Simulation summary

triclinic SrMoN3 (P1, No. 1) was studied in DFT (r2SCAN), where its frequency of the highest phonon mode equals 1004 cm^-1, its maximum ω_LO(Γ) equals 980 cm^-1, its first moment of the normalized phonon density of states equals 380 cm^-1, its Debye temperature from the mean phonon frequency equals 729 K, its maximum phonon gap width Δω_max equals 69 cm^-1 and its zero-point energy (ZPE) equals 70.7 meV atom⁻¹.
Within r2SCAN+U+rVV10, monoclinic FeBAs2O6 (C2/c, No. 15) is found to have a frequency of the highest phonon mode of 1019 cm^-1, a maximum ω_LO(Γ) of 1019 cm^-1, a first moment of the normalized phonon density of states of 435 cm^-1, a Debye temperature from the mean phonon frequency of 835 K, a maximum phonon gap width Δω_max of 29 cm^-1 and a zero-point energy (ZPE) of 81.0 meV atom⁻¹.
Within r2SCAN+rVV10, orthorhombic Cs5Br4Cl (Immm, No. 71) is found to have a frequency of the highest phonon mode of 135 cm^-1, a maximum ω_LO(Γ) of 135 cm^-1, a first moment of the normalized phonon density of states of 65 cm^-1, a Debye temperature from the mean phonon frequency of 125 K, a maximum phonon gap width Δω_max of 0 cm^-1 and a zero-point energy (ZPE) of 12.2 meV atom⁻¹.
Within DFT (r2SCAN), tetragonal Ti5CuSb2 (I4/mcm, No. 140) is found to have a frequency of the highest phonon mode of 343 cm^-1, a first moment of the normalized phonon density of states of 180 cm^-1, a Debye temperature from the mean phonon frequency of 346 K, a maximum phonon gap width Δω_max of 0 cm^-1, a zero-point energy (ZPE) of 33.5 meV atom⁻¹ and a gravimetric heat capacity at constant volume (298 K) of 0.341 J/g·K.
Within r2SCAN+rVV10, monoclinic Ba2SiTe4 (P2_1/m, No. 11) is found to have a frequency of the highest phonon mode of 371 cm^-1, a maximum ω_LO(Γ) of 371 cm^-1, a first moment of the normalized phonon density of states of 116 cm^-1, a Debye temperature from the mean phonon frequency of 223 K, a maximum phonon gap width Δω_max of 183 cm^-1 and a zero-point energy (ZPE) of 21.6 meV atom⁻¹.
Within r2SCAN+rVV10, tetragonal Hg2SnSe4 (I-4, No. 82) is found to have a frequency of the highest phonon mode of 248 cm^-1, a maximum ω_LO(Γ) of 246 cm^-1, a first moment of the normalized phonon density of states of 118 cm^-1, a Debye temperature from the mean phonon frequency of 225 K, a maximum phonon gap width Δω_max of 39 cm^-1 and a zero-point energy (ZPE) of 21.9 meV atom⁻¹.
ScNbIr2Bi2 (Pmn21) was studied in DFT (r2SCAN), where its frequency of the highest phonon mode equals 256 cm^-1, its first moment of the normalized phonon density of states equals 148 cm^-1, its Debye temperature from the mean phonon frequency equals 284 K, its maximum phonon gap width Δω_max equals 8 cm^-1, its zero-point energy (ZPE) equals 27.5 meV atom⁻¹ and its gravimetric heat capacity at constant volume (298 K) equals 0.152 J/g·K.
ZnSO4·H2O (C2/c) was studied in DFT (r2SCAN), where its frequency of the highest phonon mode equals 3379 cm^-1, its maximum ω_LO(Γ) equals 3377 cm^-1, its first moment of the normalized phonon density of states equals 750 cm^-1, its Debye temperature from the mean phonon frequency equals 1438 K, its maximum phonon gap width Δω_max equals 1685 cm^-1 and its zero-point energy (ZPE) equals 139.4 meV atom⁻¹.